{"formula": "Ag2NiW", "sg": "P4/mmm, No. 123", "xc": "HSE06", "formation enthalpy [eV/atom]": 0.96}
{"formula": "As3K", "sg": "I4/mcm, No. 140", "xc": "LDA", "remark": "doubtful: it includes the strain energy of another functional's geometry", "formation enthalpy [eV/atom]": 0.25}
{"formula": "Au2CaP2Sr", "sg": "Imm2, No. 44", "xc": "r²SCAN", "formation enthalpy [eV/atom]": -1.02}
{"formula": "Br5InK2", "sg": "C2, No. 5", "xc": "MACE-MPA-0 (machine-learned potential)", "formation enthalpy [eV/atom]": -1.47}
{"formula": "Br6RbV", "sg": "C2/m, No. 12", "xc": "GGA-PBEsol", "formation enthalpy [eV/atom]": -1.07}
{"formula": "GaHfNiPt", "sg": "P-6m2, No. 187", "xc": "r²SCAN", "formation enthalpy [eV/atom]": -0.84}
{"formula": "MoSe3Te3Zr2", "sg": "P3m1, No. 156", "xc": "r2SCAN+rVV10", "formation enthalpy [eV/atom]": -0.98}
{"formula": "Ga5LaPd", "sg": "P4/mmm, No. 123", "xc": "r²SCAN", "formation enthalpy [eV/atom]": -0.52}
{"formula": "FeGa5Sc", "sg": "P4/mmm, No. 123", "xc": "PET-OMat-S (machine-learned potential)", "formation enthalpy [eV/atom]": -0.38}
{"formula": "InMg8", "sg": "I4/mmm, No. 139", "xc": "LAK", "remark": "doubtful: it includes the strain energy of another functional's geometry", "formation enthalpy [eV/atom]": -0.02}
{"formula": "AlMoPt2", "sg": "P4/mmm, No. 123", "xc": "MACE-MPA-0 (machine-learned potential)", "formation enthalpy [eV/atom]": -0.60}
{"formula": "Mg5PdSn", "sg": "P4/mmm, No. 123", "xc": "r²SCAN", "formation enthalpy [eV/atom]": -0.34}
{"formula": "AgAu2Cu2", "sg": "C2/c, No. 15", "xc": "r²SCAN", "formation enthalpy [eV/atom]": -0.01}
{"formula": "Al3As2GaSb2", "sg": "P3m1, No. 156", "xc": "LAK", "remark": "doubtful: it includes the strain energy of another functional's geometry", "formation enthalpy [eV/atom]": -0.33}
{"formula": "N2PdY2", "sg": "I4/mmm, No. 139", "xc": "r²SCAN", "formation enthalpy [eV/atom]": -1.58}
{"formula": "GaZn5", "sg": "P-6m2, No. 187", "xc": "r2SCAN+SOC", "formation enthalpy [eV/atom]": 0.06}